Simulation summary

AlScPt2Ga2 (P-3m1) | HSE06 | average DOS within approximately ±0.2 eV of the Fermi level: 0.309 states/eV per atom
Tl-2212 (Tl<sub>2</sub>Cu<sub>2</sub>CaBa<sub>2</sub>O<sub>8</sub>) | WC | average DOS within approximately ±0.4 eV of the Fermi level: 0.149 states/eV per atom
PdMn (P4/mmm, #123), +2% biaxial strain parallel to (001) | PBEsol (remark: not the ground state; doubtful) | E(ε) − E(0): 1.680 meV per atom | ⟨σ<sub>∥</sub>⟩ (tension positive): 0.167 GPa
CoFeMn<sub>2</sub>O<sub>4</sub> (I-4, #82) | PBEsol (remark: not the ground state) | formation enthalpy: -0.90 eV atom⁻¹
Mo<sub>2</sub>V<sub>3</sub> (R-3m, #166) | PET-OMat-S (machine-learned potential) | atomic volume: 14.3 Å^3/atom
CoCuAl4 (C2/m) | LDA | average DOS within approximately ±0.2 eV of the Fermi level: 0.316 states/eV per atom
Sn<sub>3</sub>GaAg<sub>2</sub>Ca<sub>2</sub> (Cm, #8), 0.5 GPa | PBEsol | average DOS within approximately ±0.2 eV of the Fermi level: 0.379 states/eV per atom | G<sub>H</sub>: 21.03 GPa | Young's modulus E in the Hill approximation: 56.49 GPa | Poisson's ratio ν<sub>H</sub> in the Hill approximation: 0.343 | longitudinal wave velocity of the polycrystalline aggregate: 3.665 km s⁻¹ | speed of sound (shear waves, polycrystal): 1.792 km s⁻¹
Pt<sub>2</sub>Zr<sub>3</sub>Si<sub>4</sub> (C2/m, #12), +0.75% biaxial strain parallel to (010) | PET-OMat-S (machine-learned potential) | E(ε) − E(0): 1.085 meV per atom | ⟨σ<sub>∥</sub>⟩ (tension positive): 1.377 GPa
ZnCuAgGeTe<sub>4</sub> (I-4, #82) | SOGGA | formation enthalpy: -0.08 eV atom⁻¹
Co2ZrSi2 (I4/mmm), +1.5% biaxial strain in the (100) plane | v2-sregTM | average DOS within approximately ±0.2 eV of the Fermi level: 0.474 states/eV per atom
C<sub>6</sub>H<sub>5</sub>N<sub>3</sub>OTe (P2<sub>1</sub>, #4), 6 GPa | rVV10 | lattice parameter along the a axis: 7.520 angstrom | lattice constant b: 3.665 angstrom | c lattice constant: 10.86 angstrom | crystallographic density D<sub>x</sub>: 2.953 g cm⁻³ | mean nearest-neighbour distance: 1.249 angstrom | mean distance between the tellurium site and the 2 closest atoms: 2.061 angstrom
Ba<sub>4</sub>Sb<sub>2</sub>S (I4/mmm, #139) | LDA | formation enthalpy: -1.28 eV atom⁻¹
AsNO (Cc, #9) | DD-r²SCANH | calculated E<sub>gap</sub>: 5.32 eV
CuAg<sub>6</sub> (C2/m, #12) | PBEsol | formation enthalpy: 0.04 eV atom⁻¹
dolomite MgCaC<sub>2</sub>O<sub>6</sub> (R-3, #148) | r2SCAN | calculated E<sub>gap</sub>: 5.87 eV
Ga<sub>4</sub>Al<sub>3</sub>N<sub>4</sub>As<sub>3</sub> (Imm2, #44), keeping the Al<sub>3</sub>Ga<sub>4</sub>N<sub>4</sub>P<sub>3</sub> lattice | r2SCAN | mean nearest-neighbour distance: 2.079 angstrom | mean distance between the arsenic site and the 4 closest atoms: 2.321 angstrom
Sn<sub>8</sub>Rh<sub>4</sub>LaCa<sub>3</sub> (Cm, #8), 1 GPa | r2SCAN | atomic volume: 22.3 Å^3/atom
CdBaAsF (P4/nmm, #129) | SevenNet-0 (machine-learned potential) | formation enthalpy: -1.87 eV atom⁻¹
GaPdRhNi (F-43m, #216), +2% biaxial strain parallel to (001) | LDA | atomic volume: 12.8 Å^3/atom
Fe<sub>2</sub>CoMo (P4/mmm, #123) | MACE-MPA-0 (machine-learned potential) | atomic volume: 11.7 Å^3/atom
In<sub>3</sub>Ni<sub>2</sub>Mn (P4/mmm, #123), 3 GPa | HSE06 | average DOS within approximately ±0.4 eV of the Fermi level: 0.293 states/eV per atom | max. atomic spin moment m<sub>s</sub>: 4.322 μ_B
TaZrYO<sub>6</sub> (P-31c, #163) | HSE06 | calculated E<sub>gap</sub>: 5.66 eV
Ga<sub>3</sub>PAs<sub>2</sub> (P-3m1, #164) | HSE06 | calculated E<sub>gap</sub>: 0.00 eV
Ti2GaN (P63/mmc) | MS1 | average DOS within approximately ±0.2 eV of the Fermi level: 0.389 states/eV per atom
BaPt2Si (Pmmn), on the lattice of BaCo2Si | r2SCAN | calculated E<sub>gap</sub>: 0.00 eV
LiMg<sub>7</sub> (P-6m2, #187) | r2SCAN | formation enthalpy: -0.02 eV atom⁻¹
PtReS<sub>2</sub>Se<sub>2</sub> (Cm, #8) | r²SCAN+D3(BJ) | average DOS within approximately ±0.2 eV of the Fermi level: 0.617 states/eV per atom
Hg<sub>2</sub>BeTe<sub>2</sub>Se (Cm, #8) | HSE06 | calculated E<sub>gap</sub>: 0.59 eV
AgPt<sub>6</sub>Zr (P4/mmm, #123), +2.4% biaxial strain parallel to (001) | N12-SX | calculated E<sub>gap</sub>: 0.00 eV
PdPtCo<sub>2</sub> (P4/mmm, #123) | LDA (remark: without LO-TO splitting) | highest-frequency Γ mode without LO–TO splitting: 269 cm⁻¹
Au<sub>2</sub>Li<sub>7</sub> (P-31m, #162) | MS2 (remark: doubtful: it includes the strain energy of another functional's geometry) | formation enthalpy: -0.24 eV atom⁻¹
ZnPt<sub>2</sub>Ca<sub>2</sub> (Immm, #71) | HISS+SOC | atomic volume: 21.0 Å^3/atom